DFT results

Q: What does PBEsol give for Co (P63/mmc) (under a constant hydrostatic pressure of 4 GPa, in tension along [0001], other stresses relaxed, stress and strain counted from the hydrostatic state)?
A: The strain enthalpy at 1% tensile strain is 1.4 meV atom⁻¹, the strain enthalpy at 2.5% tensile strain is 8.3 meV atom⁻¹, the strain enthalpy at 5% tensile strain is 31.4 meV atom⁻¹, the strain enthalpy at 7.5% tensile strain is 66.2 meV atom⁻¹ and the strain enthalpy at 10% tensile strain is 110.6 meV atom⁻¹.

Task: estimate the r²SCAN result for Ru (Fm-3m) (relaxed (111)[11-2] shear, constant hydrostatic P = 8 GPa, stress and strain measured from the pressurized state).
Answer: strain enthalpy ΔH at shear strain γ = 1.4% 1.3 meV atom⁻¹, strain enthalpy ΔH at shear strain γ = 3.5% 8.1 meV atom⁻¹ and strain enthalpy ΔH at shear strain γ = 7% 32.2 meV atom⁻¹